According to rev-vdW-DF2, ZrSnSe3 in No. 11 has an E_form of -0.98 eV per atom. At the r2SCAN+rVV10 level, NbC2O4 in No. 2 shows a volumetric mass density of 3.01 g/cm3 and a cohesive energy per atom of 6.42 eV per atom. At the r²SCAN level, Tl4BSe3Cl in No. 160 shows a volumetric mass density of 6.67 g/cm3 and a cohesive energy per atom of 3.14 eV per atom. At the r2SCAN+rVV10 level, LaSI in Pbca shows a magnetization M of 0.00 μ_B/atom.